Simulation summary

| formula | symmetry | system | functional | magnetic moment [Bohr magnetons per atom] |
|---|---|---|---|---|
| Ni3Pt4Pd | #139 | biaxially strained by +1.5% in the (110) plane, cell otherwise fixed | DFT-PBEsol | 0.5 |
| CuNpAsO | #129 | - | DFT (r2SCAN) | 0.8 |
| CrRbSe2O8 | #147 | 120° spin-spiral state | PBEsol+U | 0.0 |
| VNb5HfN7 | #107 | - | DFT-PBEsol | 0.0 |
| ZrFe5B2 | Immm | - | DFT (r2SCAN) | 1.4 |
| C16H28CuN2O2 | C2/c | -2.25% biaxial strain in the (100) plane, other dimensions held | r2SCAN+D4 | 0.0 |
| Ti5Co4Nb | #123 | under 9 GPa pressure | PBEsol+SOC | 0.0 |
| praseodymium(III) oxide | #164 | under biaxial strain of -2.4% in the (11-20) plane | DFT-PBEsol | 0.8 |